Relaxed structures from a DFT study of these cases:
- an O dangling bond (backed by one Si) with Cl in place of the O near the interface of SiO2 on Si0.75Ge0.25(110) strained to Si
- an O dangling bond (backed by one Si) near the interface of SiO2 on Si0.75Ge0.25(110) strained to Si

They can include metastable forms and reference structures, such as a clean host or a free molecule. Learned potentials proposed many of the starting structures, and made any amorphous part.

A periodic cell (ClGe24H5O72Si128), relaxed in r2SCAN:
230
Lattice="10.8886 0 0 0 11.5491 0 -0.1192 0.8476 31.2664" pbc="T T T"
Si 1.51 4.095 0.545
Si 1.503 0.325 0.615
Si 7.939 2.159 0.633
Si 7.971 6.078 0.625
Si 1.47 7.902 0.642
Si 2.862 6.037 0.68
Si 2.733 9.883 0.7
Si 6.638 0.213 0.848
Si 2.907 2.206 0.771
Si 6.689 4.134 0.832
Si 6.718 8.036 0.835
Si 8.083 9.936 0.798
Si 0.011 0.304 2.5
Si 9.5 2.203 2.454
Si 0.023 4.121 2.454
Si 9.501 6.026 2.458
Ge 0.02 7.954 2.56
Si 9.544 9.927 2.615
Si 4.035 6.048 2.709
Si 3.995 9.906 2.69
Si 5.355 0.248 2.779
Si 4.054 2.182 2.785
Ge 5.41 4.124 2.806
Ge 5.401 7.997 2.787
Si 1.244 0.272 4.537
Si 8.166 2.195 4.463
Si 1.29 4.16 4.486
Si 8.207 6.045 4.488
Si 6.79 0.291 4.614
Ge 2.619 2.2 4.641
Si 2.672 6.048 4.599
Si 1.303 7.945 4.601
Ge 2.649 9.903 4.63
Ge 8.19 9.905 4.597
Si 6.862 4.131 4.655
Si 6.83 7.948 4.665
Si 10.856 0.247 6.504
Ge 9.472 2.172 6.476
Ge -0.015 4.152 6.491
Si 4.085 6.045 6.5
Si 9.502 6.09 6.46
Si -0.021 7.981 6.543
Si 5.462 0.26 6.556
Ge 4.08 2.21 6.587
Si 5.475 4.146 6.551
Si 5.439 7.973 6.565
Si 4.085 9.9 6.557
Si 9.517 9.891 6.575
Ge 8.129 6.065 8.419
Ge 1.349 0.27 8.466
Si 6.795 0.268 8.485
Si 2.707 2.224 8.528
Si 8.13 2.192 8.463
Si 1.339 4.11 8.477
Si 6.779 4.105 8.489
Ge 2.722 6.053 8.469
Si 1.342 7.998 8.472
Si 6.753 8.008 8.519
Si 2.742 9.877 8.496
Si 8.15 9.901 8.492
Si 9.494 2.191 10.389
Si -0.007 4.09 10.406
Si 4.081 6.089 10.426
Ge 9.547 6.066 10.396
Si 0.022 8.023 10.428
Si 9.518 9.904 10.409
Si -0.029 11.824 10.434
Ge 5.411 11.819 10.442
Si 4.017 2.206 10.463
Ge 5.422 4.128 10.456
Si 5.435 7.99 10.474
Si 4.04 9.867 10.465
Si 8.139 2.197 12.319
Si 1.324 4.107 12.35
Ge 2.683 6.069 12.349
Si 2.685 2.193 12.393
Si 6.788 4.099 12.411
Ge 8.141 6.058 12.383
Si 1.313 8.024 12.405
Si 6.75 7.997 12.432
Si 2.713 9.905 12.415
Ge 8.168 9.904 12.383
Si 1.349 11.811 12.356
Si 6.781 11.839 12.399
Si 4.062 2.178 14.304
Ge 9.526 2.224 14.252
Si 5.432 4.079 14.331
Si 0.015 4.158 14.297
Ge 4.106 6.073 14.328
Si 9.536 6.069 14.308
Ge 0.022 11.788 14.347
Si 5.425 11.832 14.322
Si -0.022 7.987 14.354
Si 5.433 8.039 14.393
Si 4.038 9.926 14.387
Si 9.492 9.872 14.371
Si 1.462 4.106 16.158
Ge 8.087 6.061 16.201
Si 2.783 2.175 16.263
Ge 8.207 2.203 16.271
Si 6.744 4.101 16.271
Si 2.734 6.042 16.262
Si 8.088 9.917 16.258
Si 6.763 11.836 16.254
Si 1.358 11.856 16.337
Ge 1.313 7.98 16.364
Si 6.701 8.027 16.387
Si 2.717 9.93 16.377
Si 0.197 4.204 18.079
Si 9.525 5.95 18.061
Si 4.118 2.188 18.216
Si 9.671 2.336 18.183
Si 5.445 4.119 18.243
Si 4.038 6.003 18.203
Si 9.418 9.977 18.169
Si 5.461 11.807 18.212
Si 10.674 7.984 18.256
Si -0.029 11.822 18.265
Si 5.298 7.955 18.364
Si 4.012 9.984 18.379
H 3.194 2.173 19.39
O 8.628 2.762 19.39
O 8.603 5.516 19.365
O 1.053 4.348 19.499
O 6.446 11.748 19.535
O 6.387 4.119 19.606
O 3.096 6.019 19.554
O 8.528 10.107 19.558
O 0.863 11.6 19.634
O 6.107 7.682 19.798
O 3.137 10.286 19.759
Si 7.968 4.139 19.943
Si 1.916 5.362 20.432
Si 0.281 7.943 20.54
Si 7.434 10.87 20.462
Si 1.785 10.662 20.583
O 1.008 6.563 21.017
O 1.089 9.27 21.01
H 9.845 7.984 21.187
Si 6.117 8.203 21.324
O 6.65 9.731 21.304
O 8.282 4.138 21.502
O 8.105 11.9 21.51
O 2.531 4.549 21.673
O 4.634 8.237 21.996
O 1.99 11.48 21.955
O 6.992 7.226 22.297
O 3.128 2.134 22.563
O 4.985 4.013 22.579
Si 3.389 3.722 22.734
Si 7.725 0.85 23.001
O 6.636 2.034 22.994
Si 8.75 4.619 22.951
O 9.201 6.181 23.011
Si 2.121 1.015 23.143
O 9.999 3.74 23.45
Si 8.114 7.293 23.485
O 0.745 1.711 23.638
Si 6.114 3.431 23.603
Si 4.457 8.356 23.603
O 8.414 8.889 23.649
O 9.067 1.29 23.761
O 7.4 4.386 23.839
O 7.035 11.19 23.789
O 3.219 9.315 23.974
Si 10.24 2.309 24.174
O 4.124 6.885 24.209
O 2.962 4.069 24.267
O 5.822 8.953 24.25
Si 7.237 9.733 24.411
O 2.74 11.819 24.454
Cl 0.448 9.982 24.856
O 5.364 3.27 25.041
O 7.828 6.865 25.042
Si 2.451 10.315 24.979
Si 3.922 3.81 25.558
Si 3.618 6.704 25.743
O 10.145 2.543 25.782
O 2.017 6.939 25.843
O 7.604 9.942 25.972
O 10.287 7.122 26.137
O 9.04 4.872 26.323
O 4.042 5.246 26.305
Si 8.804 6.472 26.28
H 6.668 0.719 26.495
O 3.278 2.7 26.521
O 2.9 10.066 26.511
O 4.37 7.861 26.575
Si 9.47 3.443 26.948
Si 0.813 7.046 26.914
Si 6.784 10.902 27.005
O 5.332 10.268 27.219
Si 4.086 9.278 27.296
O 8.146 2.786 27.626
O 8.123 7.042 27.628
O 1.386 1.323 27.782
Si 2.661 2.297 27.946
O 0.903 5.791 27.91
O 1.032 8.33 27.861
O 10.488 3.611 28.199
O 7.499 10.899 28.454
O 9.884 12.042 28.548
O 2.185 3.643 28.717
O 9.702 9.44 28.705
O 3.747 1.495 28.843
Si 0.803 4.482 28.823
O 3.848 8.88 28.849
O 7.394 4.949 28.924
Si 7.468 3.35 28.988
Si 7.425 6.549 28.989
Si 0.38 9.193 29.041
Si 0.558 12.137 28.955
O 5.944 2.838 29.073
O 5.915 7.137 29.08
O 1.134 10.629 29.118
Si 8.956 10.824 29.095
Si 4.811 2.069 29.916
Si 4.765 7.984 29.851
O 8.322 2.909 30.308
O 8.318 6.987 30.284
O 0.681 1.345 30.385
O 0.551 4.864 30.376
O 0.504 8.517 30.503
O 3.784 6.976 30.656
O 8.887 10.91 30.703
O 5.523 0.906 30.784
H 3.563 10.748 30.83
O 4.009 3.059 30.915
O 5.517 9.001 30.857
H 5.592 5.029 30.985

A periodic cell (ClGe24H5O72Si128), relaxed in HSE06:
230
Lattice="10.8886 0 0 0 11.5491 0 -0.1192 0.8476 31.2664" pbc="T T T"
Si 1.499 0.321 0.644
Si 1.504 4.09 0.558
Si 7.961 6.078 0.639
Si 7.932 2.163 0.66
Si 2.853 6.036 0.689
Si 1.463 7.902 0.662
Si 2.728 9.88 0.729
Si 2.901 2.204 0.793
Si 6.706 8.033 0.85
Si 8.062 9.938 0.811
Si 6.625 0.22 0.87
Si 6.681 4.135 0.853
Si 0 0.304 2.517
Si 9.494 2.203 2.474
Si 0.013 4.122 2.464
Si 9.49 6.023 2.47
Ge 0.009 7.952 2.576
Si 9.535 9.927 2.621
Si 4.022 6.048 2.72
Si 3.987 9.906 2.712
Si 5.344 0.248 2.799
Si 4.048 2.182 2.802
Ge 5.402 4.127 2.827
Ge 5.39 7.994 2.803
Si 1.232 0.271 4.549
Si 8.157 2.194 4.474
Si 1.281 4.164 4.493
Si 8.2 6.045 4.498
Si 6.783 0.291 4.626
Si 2.663 6.049 4.608
Si 1.295 7.944 4.615
Ge 2.639 9.903 4.649
Ge 8.182 9.905 4.605
Ge 2.607 2.201 4.652
Si 6.858 4.132 4.671
Si 6.824 7.944 4.678
Si 10.847 0.244 6.513
Ge 9.463 2.17 6.484
Ge -0.024 4.153 6.497
Si 4.079 6.045 6.504
Si 9.495 6.092 6.466
Si 5.456 0.258 6.565
Ge 4.075 2.21 6.594
Si 5.468 4.147 6.56
Si 5.431 7.973 6.573
Si 10.859 7.982 6.553
Si 4.082 9.9 6.569
Si 9.51 9.89 6.582
Ge 8.12 6.066 8.421
Ge 1.344 0.269 8.471
Si 6.79 0.268 8.491
Si 2.699 2.224 8.533
Si 8.122 2.192 8.469
Si 1.333 4.109 8.481
Si 6.772 4.104 8.494
Ge 2.715 6.053 8.472
Si 1.336 8 8.475
Si 6.745 8.01 8.525
Si 2.738 9.875 8.503
Si 8.143 9.9 8.496
Si 9.487 2.19 10.39
Si -0.013 4.087 10.407
Si 4.076 6.091 10.427
Ge 9.544 6.066 10.394
Si 0.017 8.026 10.428
Si 9.512 9.904 10.409
Si -0.037 11.823 10.434
Ge 5.402 11.818 10.443
Si 4.008 2.205 10.464
Ge 5.414 4.128 10.457
Si 5.429 7.991 10.477
Si 4.034 9.863 10.468
Si 8.132 2.197 12.315
Si 1.319 4.105 12.346
Ge 2.674 6.071 12.348
Si 2.676 2.191 12.39
Si 6.782 4.097 12.408
Ge 8.135 6.058 12.38
Si 1.306 8.028 12.401
Si 6.743 7.997 12.432
Si 2.707 9.905 12.413
Ge 8.162 9.903 12.381
Si 1.344 11.808 12.351
Si 6.776 11.84 12.398
Ge 9.524 2.223 14.243
Si 4.056 2.176 14.293
Si 5.423 4.076 14.321
Si 0.012 4.16 14.291
Ge 4.101 6.073 14.325
Si 9.534 6.07 14.301
Si -0.026 7.987 14.348
Ge 0.018 11.784 14.339
Si 5.418 11.831 14.316
Si 5.427 8.042 14.39
Si 4.032 9.926 14.382
Si 9.486 9.868 14.369
Si 1.462 4.105 16.146
Si 2.781 2.174 16.249
Ge 8.078 6.063 16.187
Si 6.757 11.833 16.244
Ge 8.204 2.201 16.261
Si 6.743 4.097 16.25
Si 2.73 6.041 16.259
Si 8.079 9.916 16.252
Si 1.358 11.855 16.324
Ge 1.305 7.979 16.358
Si 6.692 8.028 16.384
Si 2.711 9.929 16.366
Si 9.519 5.946 18.043
Si 0.196 4.206 18.064
Si 4.12 2.186 18.195
Si 9.674 2.338 18.167
Si 5.45 4.112 18.217
Si 4.04 5.992 18.194
Si 10.657 7.984 18.243
Si 9.412 9.984 18.159
Si -0.029 11.824 18.246
Si 5.455 11.802 18.199
Si 5.285 7.953 18.361
Si 4.001 9.984 18.368
O 8.603 5.505 19.344
H 3.199 2.179 19.368
O 8.642 2.758 19.38
O 1.049 4.352 19.482
O 8.531 10.128 19.549
O 6.432 11.736 19.523
O 6.395 4.103 19.572
O 3.114 5.981 19.55
O 0.86 11.607 19.614
O 3.128 10.297 19.743
O 6.088 7.687 19.794
Si 7.97 4.13 19.923
Si 1.916 5.354 20.42
Si 0.281 7.942 20.522
Si 7.426 10.872 20.452
Si 1.774 10.669 20.565
O 1.024 6.571 20.987
O 1.081 9.275 20.976
H 9.855 7.973 21.185
Si 6.116 8.202 21.321
O 6.655 9.724 21.289
O 8.27 4.135 21.483
O 8.079 11.905 21.506
O 2.504 4.543 21.674
O 1.959 11.478 21.943
O 4.639 8.237 22.001
O 6.992 7.229 22.292
O 3.077 2.129 22.556
O 4.952 3.984 22.571
Si 3.356 3.71 22.732
Si 8.721 4.609 22.937
Si 7.7 0.838 23
O 6.611 2.02 23.004
O 9.182 6.165 23.005
Si 2.079 1.006 23.136
O 9.957 3.72 23.447
Si 8.107 7.283 23.487
O 0.703 1.694 23.636
Si 6.084 3.42 23.595
Si 4.459 8.354 23.604
O 8.414 8.876 23.652
O 9.034 1.274 23.77
O 7.363 4.386 23.809
O 7.015 11.169 23.775
O 3.242 9.336 23.97
Si 10.204 2.297 24.176
O 4.096 6.893 24.21
O 2.942 4.058 24.265
O 5.831 8.926 24.253
Si 7.235 9.721 24.407
O 2.706 11.818 24.445
Cl 0.461 9.943 24.845
O 5.343 3.268 25.035
O 7.834 6.857 25.045
Si 2.452 10.312 24.975
Si 3.904 3.807 25.554
Si 3.602 6.705 25.746
O 10.114 2.54 25.783
O 2.004 6.936 25.866
O 7.606 9.946 25.961
O 10.279 7.102 26.166
O 9.016 4.863 26.333
O 4.029 5.245 26.292
Si 8.793 6.463 26.293
H 6.659 0.717 26.483
O 3.264 2.704 26.525
O 2.911 10.067 26.504
O 4.36 7.855 26.576
Si 0.805 7.045 26.939
Si 9.459 3.442 26.958
Si 6.786 10.902 26.995
O 5.34 10.259 27.213
Si 4.092 9.275 27.293
O 8.106 7.03 27.637
O 8.148 2.788 27.66
O 1.394 1.319 27.815
O 0.909 5.803 27.945
O 1.013 8.334 27.878
Si 2.662 2.302 27.956
O 10.494 3.623 28.189
O 7.509 10.907 28.436
O 9.892 12.041 28.577
O 2.183 3.647 28.719
O 9.698 9.445 28.735
O 3.76 1.514 28.847
Si 0.804 4.483 28.833
O 3.861 8.881 28.847
O 7.392 4.949 28.949
Si 7.471 3.354 29.019
Si 7.417 6.546 29.005
Si 0.564 12.132 28.983
O 5.949 2.846 29.109
O 5.908 7.129 29.098
Si 0.373 9.196 29.064
O 1.133 10.624 29.141
Si 8.95 10.83 29.107
Si 4.807 2.079 29.937
Si 4.761 7.983 29.859
O 8.32 2.92 30.34
O 8.305 6.986 30.301
O 0.685 1.331 30.414
O 0.553 4.846 30.389
O 0.501 8.523 30.524
O 3.771 6.987 30.666
O 8.845 10.918 30.709
O 5.509 0.918 30.81
O 3.993 3.059 30.931
O 5.513 8.992 30.869
H 3.56 10.747 30.863
H 5.585 5.024 31.007
